First-principles data

PBEsol on HSE06 geometries gives the point defect Nb_Si in β-Si3N4 (charge 0, spin 1/2, about Cs symmetry, nucleus: Si with 4 N at 1.71 to 1.76 Å, 3.0 Å from the atom with the most spin, mean of 2 alike) (remark: the isotropic part lacks core polarization) a ²⁹Si Fermi contact term of -19.8 MHz and an anisotropic part b of the silicon-29 hyperfine interaction (where A∥ = a + 2b) of 0.68 MHz.